formula; theory; remark; upper-limit estimate of log10(k_∞ / s⁻¹) at T = 200 °C; upper-limit estimate of log10(k_∞ / s⁻¹) at T = 300 °C; upper-limit estimate of log10(k_∞ / s⁻¹) at T = 400 °C
gas-phase reaction ZrCpCl3 → ZrCl3 + Cp; a collision-limit estimate on ωB97M(2)//PBE0-D3(BJ); not checked against measurements; -27.3; -19.1; -13.5